DFT results

crystal, space group, system, method, remark, result
Ni at the coincidence-site interface joining Cu(001) to TiN(001), -, "solute coverage 1 atom per 0.83 nm², 13:9 coincidence cell, 33.7° rotation, TiN strained 1.5% and 1.5%", PBEsol, "the same calculation in r2SCAN missed its lab check; an idealized interface, with no sites tried inside the TiN", Rice-Wang change in the work of separation per solute atom (negative if embrittling) (solute on the TiN fracture surface) 1.80 eV
a-Hf₂Si₂O₅N₂, -, "reaction Si-O + HBr → Si-Br + H-O of one molecule with one Si-O bond, a single typical 1.67 Å bond between the attacked Si (bound to 2 O, 2 N) and the leaving O (bound to 2 Si, bond angle 129°)", r2SCAN+rVV10, a learned potential made the glass; other bonds change too; the highest of 2 saddles, zero-point correction to the transition-state energy (relative to the free gas and the empty glass) 0.02 eV
transition state of the gas-phase abstraction Ru(CH2CHCHCH2)(PhEt) + NH2 → Ru(cyclo[C(CHCH3)CHCHCHCHCH])(CH2CHCHCH2) + NH3, -, doublet path; PhEt: ethylbenzene, ωB97X-D3(BJ), -, magnitude of the imaginary frequency 1817 cm-1; total Hirshfeld charge on the first reactant's atoms 0.08 e; net spin population on the first reactant's atoms 0.45
TiRu, "Pm3̄m, #221", "vacancy-mediated migration of Be, substitutional on the Ti site, paired with V_Ti", RPBE on r2SCAN geometries, the same calculation in r2SCAN missed its lab check; may not be converged with the cell's size; an upper bound, activation energy of diffusion at a fixed vacancy concentration 2.83 eV